DFT results

Task: estimate the r2SCAN+SOC result for full-Heusler LuPd2Sn (under +1.5% shear between [001] and [110]).
Answer: DOS near E_F (about ±0.2 eV) 0.410 states/eV per atom, mean Fermi velocity ⟨v_F⟩ 6.016 10⁵ m/s, elastic strain energy 0.497 meV/atom and shear stress component 0.601 GPa